## H-saturated diamond(100)-(2×1) dimer rows, one H per dimer atom, etch step H2O2(g) → H2O (near the surface, with no covalent bond to it) + O (on a further C and a further H), with the surface's C-H parted (the first reaction of H2O2 near the C-C back bond of (*C)2(*CH)CH), periodic surface cell, 1.01 nm² in area
r2SCAN+rVV10 results
remark: its electronic state is in doubt
O-O distance at the transition state (a bond that the reaction breaks): 2.05 Å
lower bound on the transition state's imaginary frequency: 602 cm-1